DFT results

Formula	Case	Functional	Remark	¹⁷O C_Q [MHz]	EFG tensor asymmetry
a-InGaZnO4 cooled at a rate of 3 × 10¹² K/s	O atom (bonded to 2 In and 1 Zn; 3.63 Å from the defect) at an O vacancy (charge +2; the missing O was bonded to 1 Ga and 2 Zn; nearest metals Ga at 2.0 Å, Zn at 2.1 Å, Zn at 2.7 Å, Ga at 3.1 Å and Ga at 3.1 Å)	r2SCAN meta-GGA	such values missed their lab check; a learned potential made the glass; the structure isn't a minimum in HSE06; includes a lasting rearrangement of the glass	4.81	0.68